DFT-PBEsol predicts that MgSnCSe (R3m, no. 160) (-1.6% [11-20] uniaxial strain) has a mean atomic volume of 21 Å³/atom. revPBE+D3 predicts that PbCd2ZnSe4 (P3m1, no. 156) (under an applied pressure of 3 GPa) has a theoretical direct gap E_g,dir of 1.299 eV. DFT-PBE predicts that Sc4YAl2N7 (R3m, no. 160) (under an applied pressure of 4 GPa) has an a of 3.141 Å, a c of 53.55 Å, a ρ_calc of 4.582 g/cc, an average nearest-neighbor distance of 2.196 Å, a minimum distance from Al to its nearest neighbors of 2.130 Å and a first-shell Al bond distance (max.) of 2.133 Å. DFT-HSE06 gives Sn2SiGe7C10 (C2, no. 5) (strained +1.5% in shear between [100] and [001]) a theoretical direct gap E_g,dir of 2.158 eV. r2SCAN+D4 gives Ga4TeSe2S (P3m1, no. 156) a harmonic mean of the directional hole effective masses of 0.275 m0, a Voigt–Reuss–Hill shear modulus of 18.52 GPa, an isotropic Young's modulus in the Voigt–Reuss–Hill (VRH) scheme of 45.98 GPa, an elastic constant C11 of 98.86 GPa and an elastic constant C12 of 25.67 GPa. DFT-PBEsol predicts that chalcopyrite zinc silicon arsenide (under biaxial strain of -3% in the (001) plane, other dimensions fixed) (remark: without LO-TO splitting) has a highest Γ-point phonon frequency of 421 cm-1. DFT-PBE predicts that LiInCl4 (R-3m) (remark: without LO-TO splitting) has a highest Γ-point phonon frequency of 316 cm-1. DFT-PBEsol gives MgHgSe2 (R-3m, no. 166) a mean magnitude of the group velocity on the Fermi surface of 3.538 10⁵ m/s. DFT-PBEsol gives SrMg4Si3 (P4/mmm, no. 123) a mean atomic volume of 22 Å³/atom. DFT-PBE gives FeCoPt2 (Cmmm, no. 65) a mean atomic volume of 14 Å³/atom. DFT-r2SCAN gives Cs2Pb2Cl3Br3 (Cm) a mean atomic volume of 39 Å³/atom. r2SCAN+D3(BJ) predicts that bromide of Millon's base (R3m, no. 160) has a theoretical energy band gap of 0.0 eV.